First-principles data

B2 KCl [#221]; r2SCAN meta-GGA (remark: doubtful: it includes the strain energy of another functional's geometry); total energy with respect to the NaCl-type structure 51.20 meV per atom
AlSn [P3m1]; DFT (PBE); V/N 23 Å^3/atom
Al7Cu3Co2Ru2 [#99], at 6 GPa; DFT (PBE); theoretical band-gap energy 0.0 eV
CuLiBr2 [#115], +0.75% biaxial strain in the (001) plane; r²SCAN+D3(BJ); V/N 22 Å^3/atom